First-principles data

According to r2SCAN+rVV10, the band of the bend of OH bonded to Si (the lower in wavenumber of 2 such; 2 modes per cell) at the reacting site before the step O-H* + O-HfCl3* → (O)2HfCl2* + HCl (earlier: HfCl4 binds at O-H and loses Cl as HCl) on amorphous SiO2 with 4.1 OH/nm² (1.5 nm² surface cell) (remark: not checked against measurements; one small patch, and a learned potential made the glass) has an infrared intensity (per cell, field normal to the surface) of 16 km/mol.
At the r2SCAN+rVV10 level, the etch step (*Si)2(*SiH)Si• + Cl2(g) → (*Si)2(*SiH)SiCl + Cl(g) (the dangling bond taking Cl from Cl2) on hydrogen-passivated Si(100)-2×1 surface with one hydrogen atom on each dimer atom (cell area 1.18 nm²) (remark: not checked against measurements; other bonds change too) shows a desorption energy of the gaseous product of 1.89 eV.
At the r2SCAN level, Ti2AlN (P63/mmc) (MAX-phase structure, in tension along [2-1-10], other stresses relaxed) shows a true tensile stress (at 1% tensile strain) of 2.94 GPa, a true tensile stress (at 2.5% tensile strain) of 7.02 GPa, a true tensile stress (at 5% tensile strain) of 12.9 GPa, a true tensile stress (at 7.5% tensile strain) of 17.5 GPa, a true tensile stress (at 10% tensile strain) of 21.3 GPa and a true tensile stress (at 12.5% tensile strain) of 24.7 GPa.
According to r2SCAN molecular dynamics, the recoil ejection of SiF(NH2)2 from the surface of NH2/NH-terminated a-Si3N4, reconstructed, then dosed with HF at 5.2 nm⁻² (SiF(NH2)2 launched as a whole with 11.61 eV along the outward normal, its Si having 1 bond to surface N and lying 1.87 Å below the outermost atom, 1.16 nm² surface cell, T = 0 K, single trajectory) (remark: a learned potential made the glass) has a force pulling the SiF(NH2)2 back (at 10.3 fs) of 4.15 eV/Å, a force pulling the SiF(NH2)2 back (at 20.78 fs) of 4.50 eV/Å, a force pulling the SiF(NH2)2 back (at 32.55 fs) of 4.10 eV/Å, a force pulling the SiF(NH2)2 back (at 47.55 fs) of 3.75 eV/Å, a force pulling the SiF(NH2)2 back (at 65.55 fs) of 2.68 eV/Å and a force pulling the SiF(NH2)2 back (at 91.05 fs) of 1.06 eV/Å.
At the r2SCAN+rVV10 level, the reaction Ga(C2H5)3(g) → Ga(C2H5)2* + C2H5* (dissociative adsorption; Ga(C2H5)2 goes to the Sb atom and C2H5 to the In atom) at two bonded surface atoms (bare In and bare Sb) on adsorbate-free InSb(110) (1.80 nm² supercell) shows a zero-point correction to the activation barrier (from the adsorbed state) of 0.00 eV, a zero-point correction to the transition-state energy (relative to the separated reactants) of 0.01 eV, a zero-point correction to the adsorption energy before reaction of 0.01 eV and a zero-point correction to the reaction energy (from the separated reactants to the product) of -0.01 eV.
At the PBEsol ΔSCF on r2SCAN+rVV10 geometries level, a Cl atom (in Cl3Si; bonded to Si; one of 2 alike) of reacted SiCl4 (split into Cl3Si (on Hf and O) and Cl (on Hf)) on pristine (001) facet of m-HfO2 (adsorbed at an areal density of 0.95/nm²) (remark: its lab check passed, but had no case like this; the surface is metastable, as it has a lower form; includes a rearrangement of the slab; other products may be lower) shows a core-level Cl 2p3/2 binding energy (from the vacuum level of the adsorbate-free surface, calibrated to one measured line) of 206.00 eV.
According to TASK on r2SCAN+rVV10 geometries, a ferroelectric o-phase (Pca21) Hf0.5Zr0.5O2 (001) layer between two grounded Ti-terminated TiN (111) contacts (8 cation planes thick, ordered alloy, rock-salt TiN strained to fit the film, abrupt single-domain model, polarization counted from cubic fluorite, with 1/2 O added and 1/2 H added for each outermost cation at its top interface, polarized away from the top interface) (remark: not checked against measurements; the film became distorted at an interface) has an out-of-plane electric field in the film (negative if it opposes the polarization) of -3.0 MV/cm.
According to r2SCAN on HSE06 geometries, Rh at an interstitial site (Rh_i) in α-alumina (R-3c) (charge +1, spin 1, about S6 symmetry, nucleus: Al with 6 O at 1.83 to 1.98 Å, 3.7 Å from the atom with the most spin, mean of 6 alike) (remark: the isotropic part lacks core polarization) has an isotropic ²⁷Al hyperfine coupling a of 3.42 MHz and an axial ²⁷Al hyperfine coupling b (A∥ = a + 2b) of 0.56 MHz.